Simulation summary

## NbTiMo₂ [#216]
HSE results
elastic constant C44: 33.99 GPa
Poisson's ratio (Hill average): 0.390
longitudinal speed of sound in a polycrystal: 5.706 km/s
transverse speed of sound in a polycrystal: 2.426 km/s
elastic Debye temperature: 324.0 K

## TiGeO₄ [#119], -2.4% biaxial strain in the (110) plane
SG4 results
static permittivity: 17.2

## Cu₂ZnIn₂Se₄S [#8]
SevenNet-0 (machine-learned potential) results
bulk modulus: 51 GPa

## Lu₂RuNi₃ [#166]
HSE results
volume: 15.1 Å³ per atom

## indium(III) antimonide-I
GGA-PBEsol results
bulk modulus: 43 GPa
lab value: bulk modulus 47 GPa (zincblende)

## MnCuAl [P4/nmm]
optB88-vdW results
density of states within about 0.2 eV of the Fermi level: 0.658 states/eV per atom

## K₄CdP₂ [#166]
r²SCAN results
volume: 36.1 Å³ per atom

## half-Heusler ErPtBi
r²SCAN results
density of states within about 0.2 eV of the Fermi level: 2.377 states/eV per atom
mean Fermi velocity: 0.336 10⁵ m/s
spin polarisation near the Fermi level: -96.95 %
largest spin moment on one atom: 2.908 μB